Simulation summary

crystal & method & remark & migration barrier of the pair of substitutional P and a vacancy on Rh sites (along [1-10]) [eV] & migration barrier of the pair of substitutional P and a vacancy on Rh sites (along [11-1]) [eV] & migration barrier of the P interstitial or interstitialcy (along [1-10]) [eV] & migration barrier of the P interstitial or interstitialcy (along [11-1]) [eV] \\
\hline
P diffusion in fcc Rh along the Σ3 (112) symmetric tilt grain boundary with tilt axis [1$\bar{1}$0] & DFT-PBEsol & the same calculation in r2SCAN missed its lab check & 0.75 & 1.01 & 1.27 & 3.18 \\